## Cu4Co3AlO8 (space group R-3m, No. 166)
r2SCAN+U with the gap of HSE06, with independent particles results
film's extinction coefficient k at 248 nm: 1.62
film's refractive index n at 248 nm: 2.78

## Pb4Zr3TiO12 (space group I4mm)
r2SCAN with the gap of HSE06, with independent particles results
film's extinction coefficient k at 248 nm: 0.48
film's refractive index n at 248 nm: 3.24